Calculated properties

the yttrium scandium indium nitride Y3Sc2InN6 in C2/m, #12 was studied in PBEsol, where its bulk modulus B0 equals 180 GPa.